DFT results

With DFT (r2SCAN), we obtain for an atomically thin sheet of Bi$_{2}$Se$_{2}$Te (remark: doubtful) an electron affinity of 4.49 eV.